Computed values

* MgRuGe4 in No. 140: r2SCAN bulk modulus B 93 GPa
* CuPtTeO6 in No. 15: r2SCAN bulk modulus B 128 GPa
* kappa-Co3AlC in Pm-3m: r2SCAN bulk modulus B 223 GPa
* Ba7B4Se13 in No. 15: r2SCAN+rVV10 bulk modulus B 33 GPa